{"formula": "pyrophanite (TiMnO3)", "sg": "R-3", "case": "ε = +2% along [0001], all other strain components zero", "xc": "PBEsol", "net magnetic moment μ [μB per atom]": 0.00}
{"formula": "tetragonal HgInNaK", "sg": "P4/nmm", "xc": "PET-OMat-S (machine-learned potential)", "atomic volume [A^3/atom]": 32.9}
{"formula": "PtO2", "case": "2D sheet", "xc": "HSE06@PBE", "computed min. direct gap [eV]": 3.819}
{"formula": "Nb3B4", "sg": "Immm", "case": "-3% biaxial strain in the (001) plane, other dimensions held", "xc": "PBE", "DOS near EF (about ±0.2 eV) [states/eV per atom]": 0.280, "ΔE vs. the undeformed cell [meV atom⁻¹]": 43.57, "average in-plane stress (tensile positive) [GPa]": -23.48}